Computed values

adlayer of CH₃ on the Al-terminated (100) surface of NiAl, periodic surface cell of 1.0 square nanometres by r2SCAN+rVV10//rev-vdW-DF2 (remark: not checked against measurements) => mean adsorption energy per adsorbate (negative if bound) (1.0 per nm²) -2.61 eV, mean adsorption energy per adsorbate (negative if bound) (6.0 per nm²) -2.55 eV, mean adsorption energy per adsorbate (negative if bound) (7.0 per nm²) -2.51 eV, mean adsorption energy per adsorbate (negative if bound) (8.0 per nm²) -2.47 eV, mean adsorption energy per adsorbate (negative if bound) (9.0 per nm²) -2.40 eV, mean adsorption energy per adsorbate (negative if bound) (10.0 per nm²) -2.23 eV
adlayer of vtms on Al/Cu-terminated θ-CuAl2(101), 1.88 nm² cell, vtms: vinyltrimethylsilane, SiC5H12 by optB88-vdW//rev-vdW-DF2 (remark: not checked against measurements) => mean adsorption energy per adsorbate (negative if bound) (0.5 per nm²) -0.97 eV, mean adsorption energy per adsorbate (negative if bound) (1.1 per nm²) -0.95 eV, mean adsorption energy per adsorbate (negative if bound) (1.6 per nm²) -0.99 eV, mean adsorption energy per adsorbate (negative if bound) (2.1 per nm²) -1.03 eV, mean adsorption energy per adsorbate (negative if bound) (2.7 per nm²) -0.96 eV